DFT results

Crystal; Space group; System; Method; Remark; E_ZP(H) − E_ZP(D) in the harmonic approximation [meV]
zinc-blende SiGe; F-43m; vacancy of Si next to interstitial H, an ordered alloy, charge +1, C3v symmetry, atom: the defect's H, with 1 Ge as neighbours; r²SCAN; the cell may be too small; 54